Computed values

We ran hybrid DFT (HSE06) on Nb on Ge's site in zinc-blende GeSi [F-43m] and found that its distance from the Nb atom to its nearest neighbour, Si (charge +1) is 2.46 Å, its displacement of the Nb atom from the lattice site (charge +1) is 0.87 Å, its distance from the Nb atom to its nearest neighbour, Si (charge 0) is 2.47 Å, its displacement of the Nb atom from the lattice site (charge 0) is 0.30 Å, its distance from the Nb atom to its nearest neighbour, Si (charge -1) is 2.45 Å and its displacement of the Nb atom from the lattice site (charge -1) is 0.13 Å.